DFT results

tetragonal ZrTiTa2Ge2 (space group No. 107) was studied in MACE-MPA-0 (machine-learned potential), where its average volume per atom equals 18.1 Å³ per atom.

monoclinic InB3N4 (space group No. 8) (-1% (001) biaxial strain) was studied in HSE06, where its calculated band gap equals 1.71 eV.

monoclinic InSn3C3N (space group No. 6) was studied in LDA, where its calculated lowest direct bandgap equals 0.523 eV.

tetragonal ZrNb2Mo3 (space group No. 123) was studied in PBEsol, where its (ρλ)_ab equals 5.646 10⁻¹⁶ Ω m², its c-axis resistivity–mean free path product equals 7.653 10⁻¹⁶ Ω m², its Voigt-Reuss-Hill Poisson ratio ν_VRH equals 0.375, its longitudinal wave speed c_L in a polycrystal equals 5.430 km/s, its polycrystalline transverse sound velocity equals 2.426 km/s and its Debye characteristic temperature from elastic data equals 318.1 K.

Within r2SCAN, Mo4Pt3Cu (space group Cmm2) (on the lattice of Mo4Pt3Ag) is found to have an electron-phonon coupling strength λ of 0.514 and an electron mean free path λ (300 K) of 4.476 nm.

Within PET-OMAD-S (machine-learned potential), cubic SrCa3Se4 (space group No. 221) is found to have an average volume per atom of 26.5 Å³ per atom.

orthorhombic GaAl3N4 (space group No. 38) was studied in G0W0+BSE, where its RI at 589 nm (incl. excitons) equals 2.232.

Within evGW0@r2SCAN, In2GaAlP4 (space group Pm) is found to have a calculated band gap of 1.97 eV. Experimentally, Al0.25Ga0.25In0.5P (alloy, F-43m) has a band gap of 2.25 eV (disordered alloy, at direct-indirect crossover composition).